DFT results

compound & space group & case & method & remark & result \\
\hline
monoclinic HfO2 & P21/c & Ba on Hf's site next to a vacancy of O, charge +1, spin 1/2, on the O site with 3 Hf at a mean 2.08 Å, about C1 symmetry, nucleus: Hf with 7 O at 2.05 to 2.26 Å, 2.25 Å from the atom with the most spin & PBEsol on HSE06 geometries & this charge is never the stable one; the isotropic part lacks core polarization & isotropic hyperfine coupling constant of ¹⁷⁷Hf -9.22 MHz; ¹⁷⁷Hf dipolar HFC A$_{dip}$ (A∥ = A$_{iso}$ + 2A_dip) 0.27 MHz \\
rutile GeO$_{2}$ & P4$_{2}$/mnm, no. 136 & Pd-on-Ge substitution, charge -1, spin 1/2, about C2h symmetry, nucleus: O with 3 Ge at 1.84 to 1.90 Å, 4.4 Å from the atom with the most spin, mean of 2 alike & HSE06 & - & ¹⁷O A-tensor eigenvalue of smallest magnitude -17.2 MHz; ¹⁷O HFC principal value A$_{ii}$ (second largest in magnitude) -17.3 MHz; largest-magnitude principal value of the ¹⁷O hyperfine tensor -22.9 MHz; core contribution to the ¹⁷O Fermi contact term 1.07 MHz \\
amorphous Ga2O3 & - & O atom (bonded to 3 Ga; 2.98 Å from the defect) at interstitial H (charge -1; as H on metal; nearest metals Ga at 1.6 Å, Ga at 2.5 Å, Ga at 3.0 Å, Ga at 3.2 Å and Ga at 3.3 Å) & r2SCAN & not checked against measurements; a learned potential made the glass; usually not the lowest form at this charge; includes a lasting rearrangement of the glass; without the cell's charged background, about 0.2 eV higher per unit of positive charge; with the core hole its sign may differ & ΔE$_{B}$(O 1s, initial state) with respect to the pristine-film O average -0.01 eV; initial-state contribution to the O 1s binding energy shift, referenced to the same atom with no defect present 0.00 eV \\
RuSi & Pm$\bar{3}$m, no. 221 & stretched along [100] with all other stress components relaxed to a constant 8 GPa hydrostatic pressure, stress and strain in excess of their hydrostatic values & r2SCAN & - & true axial stress σ$_{t}$ under 1% tensile strain 5.05 GPa; true axial stress σ$_{t}$ under 2.5% tensile strain 12.0 GPa; true axial stress σ$_{t}$ under 5% tensile strain 22.3 GPa; true axial stress σ$_{t}$ under 7.5% tensile strain 28.7 GPa; true axial stress σ$_{t}$ under 8.8% tensile strain 30.7 GPa \\
gas-phase dissociative ionization e⁻ + CoH(iPr-amd) → CoH + iPr-amd⁺ (rearranged) + 2 e⁻ & - & iPr-amd: N,N'-diisopropylacetamidinato & PBE0-D3(BJ)//ωB97X-D3(BJ) & not checked against measurements & 0 K thermochemical threshold energy 9.15 eV \\
MgO & - & Fe-on-Mg substitution, +2 charge state, total spin 2, point group close to D$_{4h}$ & r2SCAN on HSE06 geometries & - & total spin population on the Fe atoms 3.45 electrons; total spin population on the Mg atoms 0.04 electrons; total spin population on the O atoms 0.52 electrons \\
clean Si$_{0.5}$Ge$_{0.5}$(100)-p(2×2) with buckled dimers & - & Mo atom (in C5MoO5; bonded to 5 C, and to Si and Ge of the surface) of reacted Mo(CO)6 (split into C5MoO5 (on Ge and Si) and CO (on Si)), adsorbate coverage of 0.82 per nm² & HSE06 ΔSCF on r2SCAN+rVV10 geometries & its lab check passed, but had no case like this; one random arrangement of the alloy; its calibration, in a metal, may not carry over; other products may be lower; less sure for a transition metal in a compound & Mo 3d5/2 core-level binding energy (CLBE, from the surface's pre-adsorption vacuum level, aligned to one measured peak) 233.31 eV \\
Langmuir–Hinshelwood step SiF* + H* → HF* + Si* on Co/Si-terminated CoSi$_{2}$(110) & - & - & RPBE//rev-vdW-DF2 & not checked against measurements & ΔE$_{rxn}$ (species adsorbed separately) 1.68 eV \\
vapor-phase ligand metathesis of GaF$_{3}$ with GeH$_{4}$ giving GaHF$_{2}$ and GeH$_{3}$F & - & - & transition-state theory with Eckart tunneling on PW6B95-D3(BJ)//ωB97X-D3(BJ) & not checked against measurements & log10(k$_{∞}$/cm³ molecule⁻¹ s⁻¹) at 100 °C -16.1; log10(k$_{∞}$/cm³ molecule⁻¹ s⁻¹) at 200 °C -15.3; log10(k$_{∞}$/cm³ molecule⁻¹ s⁻¹) at 300 °C -14.8; log10(k$_{∞}$/cm³ molecule⁻¹ s⁻¹) at 400 °C -14.4 \\
zinc-blende ZnS & F-43m & interstitial Mn, in the lowest form on its migration path & PBEsol & not checked against measurements & principal value of the isotropic elastic dipole tensor, P, for q = +2 and E$_{F}$ = E$_{VBM}$ (positive = expansive) 10.8 eV \\
SiH(OH)$_{2}$-SiH$_{3}$ + OH⁻ + N(CH$_{3}$)$_{4}$⁺ (aqueous Si–Si cleavage, Si cluster model) & - & 3 additional explicit water molecules, 1 M preassociated etchant, associative pathway & LC-ωPBE-D3(BJ)/SMD//B3LYP-D4 & this method missed its lab check; no saddle was found, so a constrained structure stands in for it & free energy of the Si–O bond-forming transition state TS1 relative to the isolated reactants at 25 °C 32.4 kJ mol⁻¹ \\
iodine transfer from adsorbed SiIOCH$_{3}$ to the Si-terminated HfSi(210) surface (b < c < a setting) to form adsorbed SiOCH$_{3}$ & - & - & RPBE//rev-vdW-DF2 & not checked against measurements & ΔE$_{rxn}$ (species adsorbed separately) -0.16 eV \\
interstitial O near the a-ZrO$_{2}$/a-Al$_{2}$O$_{3}$ interface & - & 2.7 Å from interface 1 in a-ZrO$_{2}$, coordinated by 1 Al and 1 O in the +2 charge state and by 3 Al in the -2 charge state & TASK & one site in one model; the glass itself may hold the carrier; includes a wider rearrangement of the stack; the defect moves or rebonds away from this site; its depth differs with its charge; the same calculation in HSE06 missed its lab check & (+1/0) charge transition level above the VBM of amorphous ZrO$_{2}$ 0.50 eV \\
polar Pca2₁ phase of ZrO$_{2}$ with 6.25 cat.% Er and compensating vacancies on 1.56% of O sites & - & (111)-oriented film at +2% epitaxial strain, biaxial, one Zr$_{30}$Er$_{2}$O$_{63}$ special quasirandom structure, uniform switching through the Pbcm phase, oxygen ions passing through the cation planes & r2SCAN+rVV10 & - & mean anion displacement relative to the cations 0.777 Å; effective charge of an anion over its travel -2.01 e \\
CuAu-ordered AlGaAs$_{2}$ & - & Mn-on-Al substitution, ordered alloy, elemental reference states for all atomic chemical potentials & r2SCAN with HSE06 band edges & not checked against measurements & defect formation energy at mid-gap 0.84 eV; most stable charge state with the Fermi level at midgap -1 e \\
Ta2N & P-31m & K on Ta's site & r2SCAN & not checked against measurements & dissolution energy of K with elemental bulk K and Ta as reference states 5.39 eV \\
low quartz (SiO$_{2}$) & - & pair made of a Ga-on-Si substitution and a Ga-on-Si substitution, ground-state structure at each charge state q & DD-r2SCAN & the pair may not be bound; not checked against measurements & (−/2−) defect level above the top of the valence band 5.32 eV; pressure coefficient of ε(-1/-2) − E$_{V}$ -13 meV/GPa; pressure coefficient of E$_{C}$ − ε(-1/-2) 142 meV/GPa \\
Mg substituting for Mo in amorphous MoN & - & unweighted average over sites & r2SCAN & not checked against measurements; a learned potential made the glass; only 1 site gave a value; sites were chosen for an easy hop of the host's atom & solute–vacancy binding energy for an adjacent Mo vacancy (positive = attraction) 0.59 eV; activation energy offset from molybdenum self-diffusion by vacancy hopping (migration energy difference minus vacancy binding energy) -1.53 eV \\
RhCp(CO) adsorbed on Rh(100) & - & - & rev-vdW-DF2 & a ligand is bound by another atom than usual; an adsorbate's ring lies on the surface, and has nearly left its metal & q$_{ads}$ (Bader) -0.49 e; work-function difference between the surface with and without the adsorbate, one adsorbate per 1.16 nm² -0.68 eV; wavenumber of the stiffest harmonic adsorbate mode 3067 cm-1 \\
amorphous 5:1:3 indium-gallium-zinc oxide & - & In atom (bonded to 6 O at 2.10 to 2.47 Å), non-defective cell, melt-quench realization 6 & r2SCAN with semicore states & such values missed their lab check, which had only other elements; a learned potential made the glass & QCC C_Q for In-115 235 MHz \\
reaction SiH3CH3* → CH3* + SiH3* on Si-terminated TaSi2(10-12) precovered with 7.9 CH3 per nm² & - & slab cell with a surface area of 1.53 nm² & harmonic transition-state theory on optB88-vdW//rev-vdW-DF2 & the same calculation in rev-vdW-DF2 missed its lab check on clean surfaces' barriers; the layer has a lower arrangement that the search missed; the barrier may be too high, as the path starts above the reactants' lowest state; the surface itself rearranges; counts from the reactant's rearranged layer; the top may be too high, as its layer is in a higher form than the reactant's; further bonds break past the saddle & log10 of the reactive sticking coefficient at 300 °C, neglecting site blocking by the layer -22.6 \\
amorphous In-Ga-O with In:Ga = 2:1 & - & O atom (bonded to 4 In; 2.55 Å from the defect) at interstitial H (charge -1; as H on metal; nearest metals In at 1.8 Å, In at 2.0 Å, In at 3.0 Å, In at 3.4 Å and Ga at 3.5 Å) & r2SCAN & such values missed their lab check; a learned potential made the glass; usually not the lowest form at this charge; includes a lasting rearrangement of the glass & nuclear quadrupole coupling constant C_Q of ¹⁷O 1.78 MHz; EFG tensor asymmetry 0.78 \\
atomic I adsorbed on Ni/Si-terminated NiSi(111) precovered with 1.3 iPr-amd per nm² & - & 1.54 nm² cell, iPr-amd: N,N'-diisopropylacetamidinate & rev-vdW-DF2 & this method missed its lab check on clean surfaces; the layer rearranges into a higher form than its reference, and a lower one may exist & chemisorption or physisorption energy (negative if bound) -2.59 eV \\
bare θ-TaN(0001), ending in Ta & - & surface Ta atom (bonded to H and 3 N, and to C of the adsorbate; level with the adsorbate-free surface's top heavy atom; one of 2 alike) beside reacted EtSH (split into C2H5 (on Ta), S (on Ta) and H (on Ta)), adsorbate coverage of 1.12 per nm² & r2SCAN+rVV10 & the surface is metastable, as it has a lower form; other products may be lower & d(Ta–H) 2.02 Å; smallest bond length d(Ta–N) 2.22 Å; maximum Ta–N bond length 2.24 Å; r(Ta_surf–C_ads) 2.33 Å \\